Calculated properties

wurtzite BeO [P63mc], +2.25% shear strain between [1-100] and [11-20] by mTASK → calculated lowest direct band-gap energy E_dir 10.26 eV [lab value: unstrained BeO (P63mc): band gap 10.5 eV (300 K, average over anisotropy)]
orthorhombic MgHg3Te4 [No. 38] by r2SCAN+rVV10 (remark: doubtful: the gap is so narrow that the bands may be crossed or inverted) → calculated lowest direct band-gap energy E_dir 0.088 eV